When intermetallic Ru$_{2}$RhNi (P2/m) is calculated with LDA, the Fermi-surface average of v$_{F}$ is 3.613 10⁵ m/s. When Hf5Ru3 (P4/mmm) is calculated with MACE-MPA-0 (machine-learned potential), the cell volume per atom is 18.2 A^3/atom. We ran r2SCAN on Ti2B (R3m) and found that its cell volume per atom is 13.3 A^3/atom. We ran HSE06 on cesium rubidium rhenium oxide (CsRb$_{2}$ReO$_{4}$) (I$\bar{4}$) and found that its E$_{form}$ is -1.62 eV atom⁻¹. When BaCaBeSb2 (Cmc21) (+1.6% biaxial strain in the (100) plane) is calculated with r2SCAN (remark: without LO-TO splitting), the ω$_{max}$(Γ) is 348 cm^-1. We ran SevenNet-0 (machine-learned potential) on Li$_{2}$AgPSe$_{3}$S (Cm) (remark: doubtful: it relaxed to a cell whose proportions differ from the given one's by over 8%) and found that its v$_{t}$ (polycrystal) is 1.171 km/s and its Debye temperature from elastic constants is 137.3 K. When hafnium tantalum boride (HfTaB$_{4}$) (Pmmm) (keeping the HfZrB$_{4}$ lattice) is calculated with HSE06, the calculated E$_{gap}$ is 0.00 eV. When Al$_{2}$SSe$_{2}$ (C2/m) is calculated with r²SCAN+D3(BJ) (remark: without LO-TO splitting), the ω$_{max}$(Γ) is 461 cm^-1.